{"compound": "As₁₆Co₇O₄₈Rh", "space_group": "C2/m, no. 12", "method": "r²SCAN+U", "maximum magnetic moment on an individual atom [μB]": 2.67, "μ_0M_s [T]": 0.03, "E(lowest non-FM order) − E(FM) [meV per magnetic atom]": -7}
{"compound": "Co₁₅Cu₃GePt₅", "space_group": "P3̄m1, no. 164", "method": "r2SCAN", "remark": "the magnetic order is undecided", "maximum magnetic moment on an individual atom [μB]": 2.06, "μ_0M_s [T]": 1.21, "modulus of the electron spin polarization P(EF) [%]": 47, "E(lowest non-FM order) − E(FM) [meV per magnetic atom]": 0.0}
{"compound": "Mn₂Si₃Ti₃", "space_group": "P6₃/mcm, no. 193", "method": "r2SCAN", "maximum magnetic moment on an individual atom [μB]": 2.22, "μ_0M_s [T]": 0.36, "modulus of the electron spin polarization P(EF) [%]": 13, "E(lowest non-FM order) − E(FM) [meV per magnetic atom]": 7}
{"compound": "CaFeSb2", "space_group": "P4/nmm", "method": "r2SCAN", "maximum magnetic moment on an individual atom [μB]": 2.99, "μ_0M_s [T]": 0.00, "modulus of the electron spin polarization P(EF) [%]": 0.00, "E(lowest non-FM order) − E(FM) [meV per magnetic atom]": -250.3}
{"compound": "CoSnW₂", "space_group": "P4/nmm, no. 129", "method": "r2SCAN", "maximum magnetic moment on an individual atom [μB]": 1.38, "μ_0M_s [T]": 0.25, "modulus of the electron spin polarization P(EF) [%]": 33, "E(lowest non-FM order) − E(FM) [meV per magnetic atom]": 24}
{"compound": "Co₈Ni₈Sc₆Si₇", "space_group": "Fm3̄m, no. 225", "method": "r2SCAN", "remark": "the magnetic order is undecided", "maximum magnetic moment on an individual atom [μB]": 1.30, "μ_0M_s [T]": 0.02, "modulus of the electron spin polarization P(EF) [%]": 3, "E(lowest non-FM order) − E(FM) [meV per magnetic atom]": -22.9}
{"compound": "CoSiY", "space_group": "P4/nmm, no. 129", "method": "r2SCAN", "maximum magnetic moment on an individual atom [μB]": 0.09, "μ_0M_s [T]": 0.06, "modulus of the electron spin polarization P(EF) [%]": 22, "E(lowest non-FM order) − E(FM) [meV per magnetic atom]": 7}
{"compound": "Ba2O", "space_group": "Ibam", "method": "r2SCAN", "remark": "the magnetic order is undecided", "maximum magnetic moment on an individual atom [μB]": 0.01, "μ_0M_s [T]": 0.02, "modulus of the electron spin polarization P(EF) [%]": 19}